DFT results

## clean cobalt (0001) surface, ordered monolayer of the phosphonic acid C11H26NO3P (R-PO(OH)2 → RPO3H* + ½ H2, R = 11-aminoundecyl), packing density 3.17 molecules/nm², 1 per supercell
BEEF-vdW on rev-vdW-DF2 geometries results
remark: not checked against measurements; uncertain by about 0.2 μB
change in the ferromagnetic slab's spin moment on coating: 0.1 μB per molecule